{"formula": "Ca₃In₂As₄", "sg": "Pnnm, No. 58", "case": "interstitial In (Inᵢ)", "xc": "r²SCAN+rVV10 with HSE06 band edges", "N_unpaired (q = +3)": 0.00, "N_unpaired (q = +2)": 1, "N_unpaired (q = +1)": 0.00}
{"formula": "FeGa₃", "sg": "P4₂/mnm, No. 136", "case": "Sn substitutional on Ga (Sn_Ga), Wyckoff position 8j (0.34, 0.34, 0.26)", "xc": "r²SCAN with HSE06 band edges", "N_unpaired (q = +1)": 0.00, "N_unpaired (q = 0)": 1}
{"formula": "olivine-type Mg₂SiS₄", "case": "Li substitutional on Mg (Li_Mg), on the 4c site with fractional coordinates (0.23, 0.25, 0.49)", "xc": "r²SCAN with HSE06 band edges", "N_unpaired (q = +1)": 0.00, "N_unpaired (q = 0)": 1, "N_unpaired (q = -1)": 0.00}
{"formula": "delafossite LaCuO₂", "case": "N substitutional on O (N_O)", "xc": "r²SCAN with HSE06 band edges", "N_unpaired (q = +1)": 2, "N_unpaired (q = 0)": 1, "N_unpaired (q = -1)": 0.00}